| crystal | symmetry | system | functional | remark | result |
|---|---|---|---|---|---|
| monoclinic F<sub>5</sub>KLiY | P2<sub>1</sub>/c, #14 | (010) surface, outermost layer Li, subsurface F, F, K, F, F and F | DFT-r2SCAN | - | occupied surface-state energy relative to the VBM 0.15 eV; mean tensile surface stress (τ<sub>11</sub> + τ<sub>22</sub>)/2 -0.3 N/m |
| laurionite-type HIOPb | - | N on the O site (N<sub>O</sub>) | DFT-HSE06 | - | (2+/1+) charge transition level above the VBM 0.66 eV; (2+/1+) charge transition level below the CBM 3.03 eV; (1+/1-) charge transition level above the VBM 0.93 eV; (1+/1-) charge transition level below the CBM 2.75 eV |
| HfSiO4 | I41/amd | Si vacancy | DFT-HSE06 | v_Si(+2) can rearrange into a lower defect; the host may rearrange around v_Si(+2); v_Si(0) can rearrange into a lower defect; v_Si can rearrange into a lower defect | (2+/0) charge transition level above the VBM 0.30 eV; (2+/0) charge transition level below the CBM 6.94 eV |
| antiperovskite AgMn<sub>3</sub>N | - | (110) surface, outermost layer a half layer of MnAgN, subsurface 2 Mn | DFT-r2SCAN | - | mean tensile surface stress (τ<sub>11</sub> + τ<sub>22</sub>)/2 0.7 N/m |
| trigonal Bi<sub>4</sub>In<sub>2</sub>S<sub>9</sub> | P-3c1, #165 | (01-12) surface, outermost layer S, subsurface 2 S, from the bulk band edges | r2SCAN+rVV10 | - | electron affinity (EA) 4.40 eV |
| tetragonal CaIn | I4/mmm, #139 | (101) surface, outermost layer Ca, subsurface Ca and 2 In | DFT-r2SCAN | - | displacement of surface calcium atoms away from the middle of the slab 0.08 Å |
| orthorhombic Al<sub>3</sub>Ti<sub>2</sub>V | Cmmm, #65 | (110) surface, outermost layer Al, subsurface Ti, Al and Ti | DFT-r2SCAN | - | vacuum work function 4.05 eV |
| orthorhombic O<sub>5</sub>TiY<sub>2</sub> | Pnma, #62 | Y antisite on the Ti site (Y<sub>Ti</sub>) | r2SCAN with HSE06 band edges | - | (0/1-) charge transition level above the VBM 1.16 eV; (0/1-) charge transition level below the CBM 4.03 eV |
| monoclinic NiO<sub>8</sub>S<sub>2</sub>Sn | C2/m, #12 | (100) surface, outermost layer a half layer of O, subsurface O | r2SCAN+U | - | local magnetic moment of the topmost Ni atoms 1.70 Bohr magnetons |
| LaCu13 | Fm-3c | (100) surface, ending in half a plane of La over 2 Cu | DFT-r2SCAN | - | mean tensile surface stress (τ<sub>11</sub> + τ<sub>22</sub>)/2 0.9 N/m |
| MgHf2In3 | Cmmm | (110) surface, ending in In over Hf | DFT-r2SCAN | - | vacuum work function 4.17 eV |
| tetragonal ordered In<sub>0.5</sub>Ga<sub>0.5</sub>N | I-42d, #122 | N antisite on the In site (N<sub>In</sub>) | DD-RSH-CAM | - | (2+/1+) charge transition level above the VBM 0.59 eV; (2+/1+) charge transition level below the CBM 1.01 eV |
| LaCuTeSe | P21/c | (112) surface, ending in Te (out of La2CuTeSe) over La2CuSe (out of La2CuTeSe) and Se, from the bulk band edges | r2SCAN+rVV10 | - | electron affinity (EA) 4.16 eV |
| alpha-Al<sub>2</sub>O<sub>3</sub> | - | Si on the Al site adjacent to C on the O site (Si<sub>Al</sub>–C<sub>O</sub>) | DFT-HSE06 | the host may rearrange around C_O–Si_Al(+7); C_O–Si_Al(+7) may not be converged; shallow levels aren't counted | upper limit of the stable charge-state range 7 e |
| orthorhombic Ba<sub>4</sub>InIrO<sub>8</sub> | Cmmm, #65 | (111) surface, outermost layer O, subsurface 2 Ba | DFT-r2SCAN | - | surface formation energy 0.93 J/m^2 |
| LaAsO4 | I41/a | neutral La vacancy, La-rich | DFT-r2SCAN | - | formation energy E<sub>f</sub> 15.07 eV |
| trigonal BaS<sub>3</sub>Y<sub>2</sub> | P-3m1, #164 | (0001) surface, outermost layer a half layer of Ba, subsurface S | DFT-r2SCAN | - | mean tensile surface stress (τ<sub>11</sub> + τ<sub>22</sub>)/2 1.1 N/m |
| orthorhombic ordered Sn<sub>0.75</sub>Ge<sub>0.25</sub>O<sub>2</sub> | Immm, #71 | O self-interstitial (O<sub>i</sub>), in the growth that favours it most | r2SCAN with HSE06 band edges | - | formation energy E<sub>f</sub> of the defect with charge +2 for a Fermi level at the top of the valence band 2.99 eV; formation energy E<sub>f</sub> of the defect with charge +1 for a Fermi level at the top of the valence band 2.78 eV; formation energy E<sub>f</sub> of the defect with charge 0 for a Fermi level at the top of the valence band 3.58 eV; formation energy E<sub>f</sub> of the defect with charge -1 for a Fermi level at the top of the valence band 6.92 eV; formation energy E<sub>f</sub> of the defect with charge -2 for a Fermi level at the top of the valence band 9.68 eV |
| tetragonal N<sub>4</sub>YZr<sub>4</sub> | I4/m, #87 | (310) surface, outermost layer N4YZr4, subsurface N4YZr4 | DFT-r2SCAN | - | mean tensile surface stress (τ<sub>11</sub> + τ<sub>22</sub>)/2 3.3 N/m |
| 4H-CSi | P6<sub>3</sub>mc, #186 | Ti on the Si site adjacent to P on the C site (Ti<sub>Si</sub>–P<sub>C</sub>) | DFT-HSE06 | - | E<sub>bind</sub> (Fermi energy at the valence band edge, energy released on pairing) 0.48 eV; E<sub>bind</sub> (Fermi energy at mid-gap, energy released on pairing) 0.48 eV; E<sub>bind</sub> (Fermi energy at the conduction band edge, energy released on pairing) 1.15 eV; E<sub>bind</sub> (neutral pair from neutral constituents, energy released on pairing) 1.27 eV |
| tetragonal Be<sub>12</sub>W | I4/mmm, #139 | (110) surface, outermost layer a half layer of Be, subsurface 2 Be and 2 Be | DFT-r2SCAN | - | vacuum work function 4.87 eV |
| tetragonal PtS | - | Pt-site vacancy (V<sub>Pt</sub>) | DFT-HSE06 | - | (0/1-) charge transition level above the VBM 0.34 eV; (0/1-) charge transition level below the CBM 1.32 eV; (1-/2-) charge transition level above the VBM 0.73 eV; (1-/2-) charge transition level below the CBM 0.93 eV |
| double perovskite O<sub>6</sub>SbScSr<sub>2</sub> | P2<sub>1</sub>/c, #14 | Sc-site vacancy (V<sub>Sc</sub>) | r2SCAN with HSE06 band edges | further charges may be stable | number of unpaired electrons in the +3 charge state 0.00; number of unpaired electrons in the +1 charge state 0.00; number of unpaired electrons in the -2 charge state 1; number of unpaired electrons in the -3 charge state 0.00 |
| BeO | - | diffusion of interstitial Cl, wurtzite, charge state -1 | DFT-r2SCAN | this method missed its lab check | barrier to long-range migration in 3D 2.04 eV |